Calculated properties

[PBE0-D3(BJ) on r²SCAN+rVV10 geometries] hydrogen-free a-SiOC containing 9 at.% carbon (Si₄₂C₁₀O₆₄ cell), reaction Si-C + HF → Si-F + H-C of one molecule with one Si-C bond, for cleavage of one typical Si–C bond of length 1.89 Å, Si center bound to 2 O and 2 C, departing C bound to 4 Si, angles at C of 84°, 103° and 112° to the bond (remark: barely checked against measurements; the glass is a bond-switching model; probably about 0.2 eV too low, to judge by coupled cluster on molecules): transition-state energy relative to the gas-phase molecule and pristine glass = 2.31 eV, energy barrier relative to the most stable pre-reaction complex at the bond = 2.04 eV
[r2SCAN] tetragonal P42/nmc ZrO₂ with Sr substituting 6.25% of the cation sites and charge-compensating vacancies on 3.12% of the O sites, epitaxial constraint: polar phase (111), biaxial strain +2%, orientation of lowest energy for this phase, 1 SQS, Zr₃₀Sr₂O₆₂ (remark: not checked against measurements; the tetragonal cell is distorted, and is tetragonal only on average): mean high-frequency relative permittivity = 4.86
[r2SCAN] wurtzite AlN containing 8.33 at.% gadolinium relative to total cations, zero stress, single Al₄₄Gd₄N₄₈ SQS, monodomain state (remark: the same calculation in r2SCAN+rVV10 missed its lab check): piezoelectric strain coefficient d33 = 6.5 pm/V, piezoelectric strain coefficient d31 = -2.7 pm/V, piezoelectric strain coefficient d15 = -3.1 pm/V, effective thin-film piezoelectric constant d33,f, clamped in plane, along c = 4.68 pm/V
[DD-r²SCAN] monoclinic GaInO₄Zn (space group P2/m), defect pair of an O-site vacancy and a Si dopant on a Ga site (V_O–Si_Ga), no cation disorder, O site with first shell of 1 Ga + 3 In at mean distance 2.15 Å, net spin moment 0 μB in charge state +3 and 1 μB in charge state +2 (remark: one charge is never the lowest (negative U); the pair isn't bound at some charges): (2+/3+) CTL above the VBM = 3.32 eV, (2+/3+) CTL below the CBM = 0.76 eV
[r²SCAN-D4//ωB97X-D3(BJ)] gas-phase ion-pair formation e⁻ + Sn(NMe2)3 → Sn(NMe2)2⁺ + NMe2⁻ + e⁻ (remark: not checked against measurements): thermochemical threshold E_th(0 K) = 7.32 eV
[HSE06 on r²SCAN+rVV10 geometries] Sc_Al–O_N complex at the 180° domain wall lying in the (112̄0) plane of wurtzite AlN, inversion domain boundary of armchair type, boundary area per complex 107 Å², charge state +1, constituents at (0.333, 0.667, 0) and (-0.333, 0.333, 0) in the nonpolar reference structure (remark: not checked against measurements; uncorrected for its images' field, which can attract the wall): defect binding energy at the domain wall, where positive values favor binding = 0.156 eV, abs(E_domain 1 − E_domain 2) of the defect = 0.000 eV
[r²SCAN ΔSCF on r²SCAN+rVV10 geometries] Si(100)-(2×1) with every dimer capped by one NH₂ and one H, the NH₂ groups aligned on one side of the row, surface Si atom (bonded to H and 2 Si, and to O of the adsorbate; 1.6 Å below the adsorbate-free surface's top heavy atom) beside reacted H2O2 (split into H2O (with no bond to the surface) and O (on Si)), coverage 0.85 × 10¹⁴ cm⁻² (remark: other products may be lower): binding energy E_b of the silicon 2p3/2 level with respect to the vacuum level of the surface without adsorbates (calibrated to one measured line) = 104.57 eV, XPS chemical shift of Si 2p3/2 from the substrate component = 1.32 eV, Si 2p3/2 CLS in the initial-state approximation, relative to the substrate peak = 0.66 eV, relaxation contribution to the Si 2p3/2 chemical shift with respect to the substrate peak = 0.66 eV
[scalar-relativistic Hartree-Fock] pair of neutral F and Kr atoms in vacuum, lowest electronic state found, classical scattering, repulsive part of the potential, vs. center-of-mass energy (remark: not checked against measurements): transport cross section at 100 eV = 2.72 Å², transport cross section at 300 eV = 1.65 Å², transport cross section at 1000 eV = 0.796 Å², transport cross section at 3000 eV = 0.356 Å²
[CCSD(T)//ωB97X-D3(BJ)] dissociation of GeCl(OH)₂ into Ge(OH)₂ and Cl in the gas phase (remark: not checked against measurements): bond dissociation energy at 0 K = 1.78 eV
[LDA on r²SCAN+rVV10 geometries] Mg_Al–O_N complex at the 180° domain wall lying in the (213̄0) plane of wurtzite AlN, IDB* inversion domain boundary, kinks every 2½ unit cells, wall step by motion of these kinks, defect charge 0, positions (0.333, 0.667, 0) and (-0.333, 0.333, 0) in units of the nonpolar parent's lattice vectors, 1 defect per 82 Å² of wall (remark: not checked against measurements): maximum cumulative energy rise as the domain wall passes the defect, easier direction = 1.192 eV, overall DW propagation barrier across the defect site (harder direction) = 1.222 eV, energy barrier for moving the defect-free domain wall over the same wall area = 0.976 eV
[RPBE//rev-vdW-DF2] reaction MoO(acac)2(OH)* + H* → MoO(acac)2* + H2O* on Mo(321), acac: acetylacetonate (remark: this method puts whole depositions too far uphill): ΔE_r (each adsorbed species calculated separately) = 1.04 eV
[PBEsol on r²SCAN geometries] cubic Cu (space group Fm3̄m), Ca substituting for Cu at an intrinsic stacking fault (ISF) on (111) (remark: not checked against measurements): ΔE_seg (site adjacent to the fault plane, nearest position, negative = segregation favored) = -0.077 eV
[RPBE on rescaled r²SCAN geometries] cubic Al₃Sc (space group Pm3̄m), freestanding [100]-oriented nanowire, 2.16 nm in diameter,, modeled as a periodic Al₆₆Sc₂₂ cell of 88 atoms (remark: not checked against measurements): energy ΔE above the bulk crystalline phase (T = 0 K) = 0.274 eV/atom, energy relative to bulk, normalised to the nominal surface area (T = 0 K) = 1.36 J/m²
[optB88-vdW//r²SCAN+rVV10] amorphous HfO₂ film surface with an areal OH density of 6.7/nm², reaction [C4H4N]* + Hf(NMe2)4 → NMe2* + [C4H4N]Hf(NMe2)3 (Hf(NMe2)4 = tetrakis(dimethylamido)hafnium) at a full inhibitor layer of pyrrole (bound by pyrrole + OH* → C4H4N* + H2O; 3.3 per nm²), in-plane cell area 1.19 nm² (remark: not checked against measurements; one patch of a glass that a learned potential made; other bonds change too): reaction energy from the separated reactants to the separated products = 0.14 eV
[transition-state theory on optB88-vdW//r²SCAN+rVV10] amorphous TiO₂ surface with 4.1 OH groups per nm² after bis(ethylcyclopentadienyl)ruthenium reacts with O-H* to form O-Ru(EtCp)* and release ethylcyclopentadiene, reaction Ru(EtCp)* + H2 → RuH* + EtCpH, 1.46 nm² supercell, gas pressure 10 Pa (remark: not checked against measurements; a lower path may exist; includes a rearrangement of the surface; one patch of a glass that a learned potential made; other bonds change too; the adsorbed molecule has a nearly broken bond; the saddle may be that of another motion; with estimated vibrations): log10(net TOF / s⁻¹) at 150 °C, without competing reactions = -42.3, log10(net TOF / s⁻¹) at 250 °C, without competing reactions = -33.7, log10(net TOF / s⁻¹) at 350 °C, without competing reactions = -27.9, log10(net TOF / s⁻¹) at 450 °C, without competing reactions = -23.7
[ωB97M-V without VV10//ωB97X-D3(BJ)] gaseous ZnEtI, name: ethyliodozinc (remark: not checked against measurements): isotropic static electronic polarizability = 13.2 Å³
[harmonic transition-state theory on rev-vdW-DF2] the reaction Al(EtCp)I2* → Al(EtCp)I* + I* on Al/Ir-terminated IrAl(110) (remark: this method missed its lab check on barriers; the barrier may be too low, as DFT didn't follow the whole path; the barrier may be far too high, as the path may not begin at the reactant's lowest pose): 200 °C forward rate constant, log10(k/s⁻¹) = 8.0, 300 °C forward rate constant, log10(k/s⁻¹) = 9.0, 400 °C forward rate constant, log10(k/s⁻¹) = 9.7, base-10 logarithm of the per-site reverse rate constant in s⁻¹ at 300 °C and unit coverages = 5.2, log₁₀ of the surface reaction probability per collision from the gas phase at 300 °C = 0.0
[harmonic transition-state theory on RPBE//rev-vdW-DF2] the reaction COOH* → COH* + O* on Rh(211): 200 °C forward rate constant, log10(k/s⁻¹) = -6.0, 300 °C forward rate constant, log10(k/s⁻¹) = -2.8, 400 °C forward rate constant, log10(k/s⁻¹) = -0.5, base-10 logarithm of the per-site reverse rate constant in s⁻¹ at 300 °C and unit coverages = -2.1
[HSE06 on r²SCAN+rVV10 geometries] layered hexagonal (held flat) GaN with Mg on 4.17% of the cation sites and Zr on 4.17% of the cation sites, stress-free, one quasi-random Ga44Mg2Zr2N48 cell (remark: not checked against measurements): VBM relative to wurtzite, aligned at the anions = 0.57 eV, ΔCBM vs. wurtzite, anion alignment = -0.01 eV
[r²SCAN+rVV10 with HSE06 band edges] rhombohedral MoS₂, interstitial Mg atom (Mgᵢ), chemical potentials referenced to the elemental phases (remark: a lower state may be missing; not checked against measurements): formation energy (E_F = E_g/2) = -0.35 eV, most stable charge state with the Fermi level at midgap = 2 e
[transition-state theory on rev-vdW-DF2//r²SCAN+rVV10] amorphous Al2O3 with 7.2 OH per nm², reaction O-[C3H9Si]* + Mo(NMe2)4 → O-Mo(NMe2)3* + [C3H9Si]NMe2 (Mo(NMe2)4 = tetrakis(dimethylamido)molybdenum) at a full inhibitor layer of (dimethylamino)trimethylsilane (bound by SiMe3(NMe2) + H* → SiC3H9* + C2H7N; 2.7 per nm²), 1.11 nm² cell, gas at 10 Pa (remark: not checked against measurements; one patch of a glass that a learned potential made; the slab has a lower form; with estimated vibrations): Arrhenius activation energy of the reaction from the adsorbed state at 250 °C = 2.41 eV, lg(k/s⁻¹) for the reaction starting from the adsorbed state, 250 °C = -13.8, log10(k_−1/s⁻¹) for the reverse step at 250 °C = 10.2, log10 of the reaction probability per surface collision at 250 °C = -27.7
[scalar-relativistic LDA] an isolated pair of neutral Ag and La atoms, lowest electronic state found, relative to the separate atoms (remark: not checked against measurements): interatomic potential at 1.4 Å = 42.11 eV, interatomic potential at 1.5 Å = 26.73 eV, interatomic potential at 1.6 Å = 16.72 eV, interatomic potential at 1.8 Å = 5.856 eV, interatomic potential at 2 Å = 1.112 eV, interatomic potential at 2.2 Å = -1.066 eV
[rev-vdW-DF2//r²SCAN+rVV10] clean TiN (100) facet, reaction SiMe2(nBu)(NMe2) → C8H20NSi* + H* (by C-H scission, on the surface's metal atoms; SiMe2(nBu)(NMe2) = butyl(dimethylamino)dimethylsilane), in-plane cell area 1.16 nm² (remark: r2SCAN+rVV10 missed its lab check on barriers; crowded by its periodic images): E_a from the adsorbed state = 1.53 eV, saddle-point energy relative to the isolated reactants = 0.29 eV
[r2SCAN] amorphous indium gallium zinc oxide with an atomic ratio of In:Ga:Zn = 4:1:1, In atom (with a share of the trapped electrons; neighbours O at 2.12, 2.16, 2.24, 2.46 and 2.51 Å; nearest metal In at 2.81 Å; 3.75 Å from the defect) at interstitial H (charge -1; as a hydroxyl; nearest metals Ga at 2.3 Å, In at 2.4 Å, In at 2.6 Å, Zn at 2.7 Å and In at 2.7 Å) (remark: a learned potential made the glass; metals trap two of the electrons, and in HSE06 such forms are almost never as stable as charge +1): increase in s-electron count within the atomic sphere relative to the same atom without the defect = 0.12
[rev-vdW-DF2//r²SCAN+rVV10] β-Si₃N₄(0001) with 6.0 surface NH₂ and 6.0 surface NH species per square nanometre, reaction N-H* + SiH(NMe2)3 → N-Si(NMe2)3* + H2 (first ligand exchange), in-plane supercell area 1.50 nm² (remark: not checked against measurements): reactant adsorption energy (negative if bound) = -0.53 eV, reaction energy from separated reactants to separated products = -0.57 eV, E(adsorbed products) − E(separated reactants), before desorption = 0.00 eV
[HSE06] tetragonal (P42/nmc) ZrO2 with Ce on 6.25% of the cation sites, with the dopants filling adjacent cation planes in turn, normal to the polar phase's c axis, stress-free, Zr30Ce2O64 cell (remark: not checked against measurements): mean high-frequency relative permittivity = 4.80
[CCSD(T)//ωB97X-D3(BJ)] gas-phase dissociative ionization e⁻ + Pd(allyl)(NH2) → Pd(NH2)⁺ + allyl + 2 e⁻ (remark: not checked against measurements; a large triples correction): thermochemical threshold E_th(0 K) = 10.87 eV
[harmonic transition-state theory on r²SCAN+rVV10//rev-vdW-DF2] AlHI₂(a) → AlHI(a) + I(a) on NiAl(110)-Al/Ni (remark: the same calculation in rev-vdW-DF2 missed its lab check on barriers): 200 °C forward rate constant, log10(k/s⁻¹) = 11.7, 300 °C forward rate constant, log10(k/s⁻¹) = 11.8, 400 °C forward rate constant, log10(k/s⁻¹) = 11.9, base-10 logarithm of the per-site reverse rate constant in s⁻¹ at 300 °C and unit coverages = 10.0, log₁₀ of the surface reaction probability per collision from the gas phase at 300 °C = 0.0
[HSE06] quartz (O₂Si) (space group P3₂21), defect pair of a N dopant on an O site and a B dopant on a Si site (N_O–B_Si), charge 0, spin 1, about C1 symmetry, nucleus: O with 1 B at 1.42 Å and 1 Si at 1.59 Å, 2.45 Å from the atom with the most spin (remark: the ground state is unsure; HSE06, which gave the structure, may spread the hole too far): p-projected spin magnetization within the atom's PAW sphere = 0.030 electrons
[optB88-vdW//rev-vdW-DF2] the reaction Hf(NH3)I3* → Hf(NH2)(HI)I2* on Hf/N-terminated HfN(100) (remark: the same calculation in rev-vdW-DF2 missed its lab check; the program warned about an electronic state): activation energy from the adsorbed reactant = 1.59 eV
[r2SCAN] amorphous In-Zn-O with In:Zn = 5:1, O atom (bonded to 4 In at 2.12 to 2.35 Å), defect-free quenched configuration #2 (remark: such values missed their lab check; a learned potential made the glass): ¹⁷O quadrupolar coupling constant C_Q = 2.52 MHz, asymmetry η_Q of the quadrupole coupling tensor = 0.40
[PBE0-D3(BJ)//ωB97X-D3(BJ)] gas-phase dissociative ionization e⁻ + AlMe3(PMe3) → AlMe2(PMe3) + CH3⁺ + 2 e⁻ (remark: not checked against measurements): thermochemical threshold E_th(0 K) = 13.39 eV